Computed values

amorphous Ga-Zn oxide (Ga:Zn = 1:5), Zn atom (bonded to 5 O; 4.00 Å from the defect) at an O vacancy (charge +2; the missing O was bonded to 1 Ga and 2 Zn; nearest metals Ga at 2.4 Å, Zn at 2.7 Å, Zn at 2.7 Å, Zn at 2.7 Å and Zn at 2.8 Å)
functional: HSE06 on r²SCAN geometries
remark: such values missed their lab check; a learned potential made the glass
zinc-67 quadrupolar coupling C_Q: -21.4 MHz

AlSb (F-43m), Ba on Al's site
functional: r²SCAN+rVV10
nearest-neighbour distance dNN of Ba (neighbour: Sb), charge +1: 3.18 angstrom
Δr(Ba) from the lattice site, q = +1: 1.37 angstrom
nearest-neighbour distance dNN of Ba (neighbour: Sb), charge 0: 3.17 angstrom
Δr(Ba) from the lattice site, q = 0: 1.33 angstrom
nearest-neighbour distance dNN of Ba (neighbour: Sb), charge -1: 3.14 angstrom
Δr(Ba) from the lattice site, q = -1: 1.30 angstrom

amorphous gallium zinc oxide with an atomic Ga:Zn ratio of 1:2, O atom (neighbours Zn at 1.90 Å (which has 4 O), Zn at 1.92 Å (4 O), Zn at 1.93 Å (4 O)), pristine structure from quench run 7, 1 eV line broadening, absolute energy scale set by the measured peak of ZnO
functional: r²SCAN with a full core hole
remark: not checked against measurements; a learned potential made the glass
peak absorption cross section at the oxygen K edge (1st peak out of 4): 0.81 Mb
absolute height of the 2nd of 4 peaks in the oxygen K-edge absorption spectrum: 0.76 Mb
O K-edge absorption cross section at the 3rd of 4 peaks: 0.88 Mb
O K-edge absorption cross section at the 4th of 4 peaks: 0.64 Mb

gaseous AlCl2(hmds)⁺, doublet, cation of: (bis(trimethylsilyl)amido)dichloroaluminium
functional: ωB97X-D3(BJ)
center-to-ligand Al-Cl separation: 2.050 angstrom
Al-N internuclear distance: 1.857 angstrom
chlorine–aluminum–chlorine angle: 131 degrees
Cl–Al–N interatomic angle: 115 degrees